DFT results

Calculations on intermetallic Sc₂Pd₃Zn₄ in C2/m with r²SCAN yield a states at the Fermi level per eV per atom of its element (Sc 3d) of 0.53, a states at the Fermi level per eV per atom of its element (Pd 4d) of 0.13 and a states at the Fermi level per eV per atom of its element (Zn 3d) of 0.005.
With r²SCAN, we obtain for LaPdSi₃ (lanthanum palladium silicide) in I4mm a states at the Fermi level per eV per atom of its element (La 5d) of 0.24, a states at the Fermi level per eV per atom of its element (La 4f) of 0.093, a states at the Fermi level per eV per atom of its element (Pd 4d) of 0.11 and a states at the Fermi level per eV per atom of its element (Si 3p) of 0.20.
With r²SCAN, we obtain for Y₃BC₃ in P4/mmm a states at the Fermi level per eV per atom of its element (Y 4d) of 0.20, a states at the Fermi level per eV per atom of its element (B 2p) of 0.027 and a states at the Fermi level per eV per atom of its element (C 2p) of 0.15.
With r²SCAN, we obtain for Pt2FeAl in P4/mmm a states at the Fermi level per eV per atom of its element (Pt 5d) of 0.14, a states at the Fermi level per eV per atom of its element (Fe 3d) of 0.71 and a states at the Fermi level per eV per atom of its element (Al 3p) of 0.14.
Calculations on Sc6SnP2Se3 in C2/m with r²SCAN yield a states at the Fermi level per eV per atom of its element (Sc 3d) of 0.62, a states at the Fermi level per eV per atom of its element (Sn 5s) of 0.004, a states at the Fermi level per eV per atom of its element (Sn 5p) of 0.25, a states at the Fermi level per eV per atom of its element (P 3p) of 0.049 and a states at the Fermi level per eV per atom of its element (Se 4p) of 0.070.
With r²SCAN, we obtain for Sc3Hf2Co2 in C2/m a states at the Fermi level per eV per atom of its element (Sc 3d) of 0.58, a states at the Fermi level per eV per atom of its element (Hf 5d) of 0.99 and a states at the Fermi level per eV per atom of its element (Co 3d) of 0.32.
Calculations on intermetallic HfCoIrZn in F4̄3m with r²SCAN yield a states at the Fermi level per eV per atom of its element (Hf 5d) of 0.31, a states at the Fermi level per eV per atom of its element (Co 3d) of 0.34, a states at the Fermi level per eV per atom of its element (Ir 5d) of 0.21 and a states at the Fermi level per eV per atom of its element (Zn 3d) of 0.010.
Calculations on Ba3Bi2MnO9 in P-3m1 with r2SCAN+U yield a states at the Fermi level per eV per atom of its element (Ba 5d) of 0.001, a states at the Fermi level per eV per atom of its element (Bi 6s) of 0.078, a states at the Fermi level per eV per atom of its element (Bi 6p) of 0.020, a states at the Fermi level per eV per atom of its element (Mn 3d) of 0.27 and a states at the Fermi level per eV per atom of its element (O 2p) of 0.060.
With r²SCAN, we obtain for intermetallic Mg₃NbPt₄ in P4/mmm a states at the Fermi level per eV per atom of its element (Nb 4d) of 1.02 and a states at the Fermi level per eV per atom of its element (Pt 5d) of 0.21.
Calculations on Ta₂PtTe₇ (tantalum platinum telluride) in C2/m with r2SCAN+rVV10 yield a states at the Fermi level per eV per atom of its element (Pt 5d) of 0.041, a states at the Fermi level per eV per atom of its element (Ta 5d) of 0.27, a states at the Fermi level per eV per atom of its element (Te 5s) of 0.004 and a states at the Fermi level per eV per atom of its element (Te 5p) of 0.12.
Calculations on CuInPoSe in I2₁2₁2₁ with r2SCAN+rVV10 yield a states at the Fermi level per eV per atom of its element (Cu 3d) of 0.005, a states at the Fermi level per eV per atom of its element (In 5s) of 0.00, a states at the Fermi level per eV per atom of its element (In 5p) of 0.00, a states at the Fermi level per eV per atom of its element (Po 6p) of 0.007 and a states at the Fermi level per eV per atom of its element (Se 4p) of 0.004.
With r²SCAN, we obtain for intermetallic Sc₅Zr₃ in Pmn2₁ a states at the Fermi level per eV per atom of its element (Sc 3d) of 1.03 and a states at the Fermi level per eV per atom of its element (Zr 4d) of 1.12.
With r²SCAN, we obtain for intermetallic MgRhSn₃ in C2/m a states at the Fermi level per eV per atom of its element (Rh 4d) of 0.25, a states at the Fermi level per eV per atom of its element (Sn 5s) of 0.046 and a states at the Fermi level per eV per atom of its element (Sn 5p) of 0.33.
With r²SCAN, we obtain for Sc2CuIn8 in P4/mmm a states at the Fermi level per eV per atom of its element (Sc 3d) of 0.69, a states at the Fermi level per eV per atom of its element (Cu 3d) of 0.10, a states at the Fermi level per eV per atom of its element (In 5s) of 0.093 and a states at the Fermi level per eV per atom of its element (In 5p) of 0.23.
Calculations on HfMn4Ga in F-43m with r²SCAN yield a states at the Fermi level per eV per atom of its element (Hf 5d) of 0.43, a states at the Fermi level per eV per atom of its element (Mn 3d) of 0.55, a states at the Fermi level per eV per atom of its element (Ga 4s) of 0.021 and a states at the Fermi level per eV per atom of its element (Ga 4p) of 0.27.
Calculations on AcCu2Al in R-3m with r²SCAN yield a states at the Fermi level per eV per atom of its element (Ac 6d) of 1.21, a states at the Fermi level per eV per atom of its element (Ac 5f) of 0.10, a states at the Fermi level per eV per atom of its element (Cu 3d) of 0.095 and a states at the Fermi level per eV per atom of its element (Al 3p) of 0.55.